According to HSE06, Na3Ag2AuF6 in C2/m (-0.8% biaxial strain in the (001) plane) has a computed smallest direct gap of 3.424 eV.